Q: What does rSCAN give for FeSi-type RhSn (+1% axial strain along [110] at fixed cross-section) (remark: doubtful)?
A: The D(E) averaged from about 0.2 eV below to about 0.2 eV above E_F is 0.234 states/eV per atom.

Task: estimate the DFT-r2SCAN result for Nb2Zr2N3 (I4/mmm).
Answer: D(E) averaged from about 0.2 eV below to about 0.2 eV above E_F 0.451 states/eV per atom

Q: What does DFT-r2SCAN give for HfTiMo2N4 (Pmm2, orthorhombic)?
A: The D(E) averaged from about 0.2 eV below to about 0.2 eV above E_F is 0.226 states/eV per atom.

Q: What does optB88-vdW give for Sr2NbTiO6 (P4/mmm) (+2.25% shear strain between [110] and [001])?
A: The D(E) averaged from about 0.2 eV below to about 0.2 eV above E_F is 0.201 states/eV per atom, the strain energy per atom is 1.827 meV/atom and the τ_shear is 2.014 GPa.